[GGA-PBEsol] (110)-twinned MnP-type NiSi with Ni replaced by W at the twin boundary, solute concentration per unit boundary area: 1.47 nm⁻² (remark: not checked against measurements): segregation energy from the same sort of site in bulk NiSi (negative if bound) at the most stable site = -0.41 eV